Formula, System, Functional, Remark, Result
InP (F-43m) with 6.25% of the P atoms replaced by As (1.2×10²¹ cm⁻³), "periodically repeated neutral impurities, r2SCAN+rVV10 lattice of the pure host", r2SCAN meta-GGA, not checked against measurements, direction-averaged linear strain of the lattice at zero stress 0.205 %; linear lattice strain per unit dopant concentration 1.67 Å³; computed shift in band-gap energy when only the dopants' lattice strain is included -0.036 eV
BP (F-43m) with Cd on 1.56% of the B sites (6.7×10²⁰ cm⁻³), "periodic array of neutral dopants, at the undoped r2SCAN lattice", r2SCAN meta-GGA, not checked against measurements, direction-averaged linear strain of the lattice at zero stress 0.462 %; linear lattice strain per unit dopant concentration 6.90 Å³; computed shift in band-gap energy when only the dopants' lattice strain is included 0.019 eV
heavily doped CdTe (F-43m) with 3.12% substitution of Te by P ([P] = 4.5×10²⁰ cm⁻³), "periodically repeated neutral impurities, r2SCAN+rVV10 lattice of the pure host", r2SCAN meta-GGA, not checked against measurements, direction-averaged linear strain of the lattice at zero stress -0.352 %; linear lattice strain per unit dopant concentration -7.80 Å³; computed shift in band-gap energy when only the dopants' lattice strain is included 0.034 eV
heavily lead-doped β-Ga2O3 (C2/m) with dopants occupying 8.33% of the gallium sites (3.2×10²¹ atoms/cm³), "neutral dopants in a periodic supercell, site with 6 O neighbours, lattice fixed at the undoped host's r2SCAN values, site symmetry m", r2SCAN meta-GGA, not checked against measurements, direction-averaged linear strain of the lattice at zero stress 1.520 %; Δa/a₀ on relaxing the cell 1.298 %; linear strain along b after variable-cell relaxation 2.153 %; relaxed-cell strain normal to the ab plane 1.110 %; linear lattice strain per unit dopant concentration 4.79 Å³; computed shift in band-gap energy when only the dopants' lattice strain is included -0.363 eV
"2H-MoS2:O (P63/mmc, 6.25% S-site substitution, [O] = 2.3×10²¹ cm⁻³)", "charge-neutral periodic doped supercell of the layered bulk, at the pristine r2SCAN+rVV10 lattice parameters", r2SCAN+rVV10, not checked against measurements, direction-averaged linear strain of the lattice at zero stress -0.552 %; relative change in lattice parameter c on relaxing the cell 0.037 %; strain normal to the c axis if the cell were allowed to relax -0.847 %; linear lattice strain per unit dopant concentration -2.39 Å³; computed shift in band-gap energy when only the dopants' lattice strain is included 0.017 eV
Pmc21 MgZnO2 doped with 1.3×10^21 cm^-3 Si on Mg sites (6.25% substitution), "ordered alloy, periodic dopants in charge state q = 0, undoped lattice parameters from r2SCAN", r2SCAN meta-GGA, not checked against measurements, direction-averaged linear strain of the lattice at zero stress 0.227 %; Δa/a₀ on relaxing the cell -0.046 %; linear strain along b after variable-cell relaxation 0.149 %; relative change in lattice parameter c on relaxing the cell 0.578 %; linear lattice strain per unit dopant concentration 1.71 Å³; computed shift in band-gap energy when only the dopants' lattice strain is included -0.031 eV